Computed values

At the r2SCAN+rVV10 level, the reaction HfCp(NMe2)3 → C11H22HfN3* + H* (by C-H scission; HfCp(NMe2)3 = (cyclopentadienyl)tris(dimethylamido)hafnium) at a full inhibitor layer of benzenethiol (bound by PhSH → C6H5* + S* + ½ H2; 2.0 per nm²) on bare tungsten(110) (surface cell area 1.48 nm²) (remark: not checked against measurements) shows a transition-state energy relative to the separated reactants of -0.38 eV, an activation barrier from the adsorbed state of 0.67 eV and an ETS(inhibited) − ETS(uninhibited), each at its best site of 2.83 eV. At the optB88-vdW//r2SCAN+rVV10 level, the reaction MoCl5 → MoCl4* + Cl* at a full inhibitor layer of methanesulfonic acid (bound by MeSO3H → CH3SO3* + ½ H2; 5.9 per nm²), less one molecule per cell, on bare Mo(110) (1.54 nm² cell) (remark: not checked against measurements; a higher saddle may lie on the way; an unconfirmed saddle; the reference layer relaxed to a lower form) shows a transition-state energy relative to the separated reactants of -0.45 eV. According to HSE06-D3(BJ)//r2SCAN+rVV10 with a CCSD(T) cluster correction, the etch step (*O)SiCl3 + HCl(g) + H2O(g) → *OH + H2O(g) + SiCl4(g) (HCl breaking the last Si-O back bond, with H2O as the proton's relay; once the site has reacted with 2 HCl) on amorphous SiO2 with 4.1 OH per nm² (at the Si that starts bonded to O at 1.61, Cl at 2.01, Cl at 2.03 and Cl at 2.04 Å, whose 1.61 Å bond breaks, 1.45 nm² cell) (remark: r2SCAN+rVV10 missed its lab check on barriers; one patch of a glass that a learned potential made; one site of one small amorphous model; the surface is metastable, as it has a lower form) has a transition-state energy relative to the separated reactants of 0.44 eV and an Ea,rev (from adsorbed products) of 0.65 eV. At the rev-vdW-DF2//r2SCAN+rVV10 level, the reaction N-H* + Hf(OtBu)4 → N-Hf(OtBu)3* + tBuOH (Hf(OtBu)4 = tetrakis(tert-butoxo)hafnium) at a full inhibitor layer of butanal (bound by butanal → C4H8O*; 0.9 per nm²) on a-Si3N4 surface bearing 4.3 NH2 groups and 4.3 NH groups per nm² (surface cell area 1.16 nm²) (remark: not checked against measurements; an unconfirmed saddle; its edge-sharing tetrahedra may be unusually reactive; one patch of a glass that a learned potential made; the slab has a lower form) shows a transition-state energy relative to the separated reactants of -0.43 eV and an ETS(inhibited) − ETS(uninhibited), each at its best site of 0.21 eV. According to rev-vdW-DF2//r2SCAN+rVV10, the reaction O-H* + HfCl4 → O-HfCl3* + HCl at a full inhibitor layer of acetylacetone (enol) (bound by Hacac + OH* → C5H7O2* + H2O; 3.3 per nm²) on a-HfO2 (6.7 OH/nm²) (surface cell area 1.19 nm²) (remark: not checked against measurements; one patch of a glass that a learned potential made; the top may be a constrained point on the way into the layer) has a transition-state energy relative to the separated reactants of 0.47 eV and an ETS(inhibited) − ETS(uninhibited), each at its best site of 1.78 eV. At the r2SCAN+rVV10 level, the reaction La-O + H2O → La-OH + H-O of one molecule with one La-O bond in non-crystalline La2Si2O7 (for cleavage of one 2.16 Å bond selected for a low transition-state energy, where the attacked La has 6 O neighbors and the departing O has 3 La neighbors, with angles of 127° and 138° to the bond at that O) (remark: barely checked against measurements; a learned potential made the glass; probably about 0.2 eV too low, to judge by coupled cluster on molecules; the search is unsure in glasses with a metal; the attacked bond doesn't fully break; a higher saddle may lie on the way) shows a transition-state energy relative to the gas-phase molecule and pristine glass of -0.74 eV. According to optB88-vdW//r2SCAN+rVV10, the reaction HfCl4 → HfCl3* + Cl* at a full inhibitor layer of 1-hexyne (bound by BuCCH → C6H9* + ½ H2; 6.3 per nm²) on bare ruthenium(0001) (surface cell area 1.57 nm²) (remark: not checked against measurements; from a constrained structure, not a true saddle; the inhibitors move aside, over an unknown barrier) has a transition-state energy relative to the separated reactants of 6.04 eV, an activation barrier from the adsorbed state of 6.49 eV and an ETS(inhibited) − ETS(uninhibited), each at its best site of 8.28 eV. At the r2SCAN+rVV10 level, the reaction O-H* + Ru(tmm)(CO)3 → O-Ru(CO)3(tmm·H)* (Ru(tmm)(CO)3 = tricarbonyl(trimethylenemethane)ruthenium) at a full inhibitor layer of acetylacetone (enol) (bound by Hacac + OH* → C5H7O2* + H2O; 3.6 per nm²) on amorphous Al2O3 with 7.2 OH per nm² (1.11 nm² cell) (remark: not checked against measurements; a higher saddle may lie on the way; a surface atom is drawn up, over an unknown barrier; an unconfirmed saddle; one patch of a glass that a learned potential made; the slab has a lower form) shows a transition-state energy relative to the separated reactants of 2.07 eV, an activation barrier from the adsorbed state of 2.65 eV and an ETS(inhibited) − ETS(uninhibited), each at its best site of 1.60 eV. According to optB88-vdW//r2SCAN+rVV10, the reaction RuO4 → RuO4* (between the inhibitors) at a full inhibitor layer of butylamine (bound by BuNH2 → C4H10N* + ½ H2; 6.1 per nm²) on bare copper(111) (surface cell area 1.48 nm²) (remark: not checked against measurements; the top may be a constrained point on the way into the layer) has a transition-state energy relative to the separated reactants of 0.86 eV. According to optB88-vdW//r2SCAN+rVV10, the reaction [C4H10O3P]* + Ru(tmm)(CO)3 → [C4H10O3P]Ru(tmm)(CO)2* + CO (Ru(tmm)(CO)3 = tricarbonyl(trimethylenemethane)ruthenium) at a full inhibitor layer of butylphosphonic acid (bound by BuPO3H2 + OH* → PC4H10O3* + H2O; 5.6 per nm²) on Cu2O(100) model of the Cu native oxide, with 5.6 bridging OH sites per nm² (surface cell area 1.43 nm²) (remark: not checked against measurements; from a constrained structure, not a true saddle) has a transition-state energy relative to the separated reactants of 6.44 eV and an activation barrier from the adsorbed state of 6.93 eV. According to ωB97M-V//r2SCAN+rVV10, the reaction O-[C4H12NSi]* + Hf(NMe2)4 → O-Hf(NMe2)3* + [C4H12NSi]NMe2* (Hf(NMe2)4 = tetrakis(dimethylamido)hafnium) at a full inhibitor layer of bis(dimethylamino)dimethylsilane (bound by SiMe2(NMe2)2 + H* → SiC4H12N* + C2H7N; 2.3 per nm²), less one molecule per cell, on hydroxylated m-ZrO2(-111) surface (4.5 bridging OH/nm²) (surface cell area 1.33 nm²) (remark: not checked against measurements; an unconfirmed saddle) has a transition-state energy relative to the separated reactants of 1.62 eV and an activation barrier from the adsorbed state of 3.92 eV.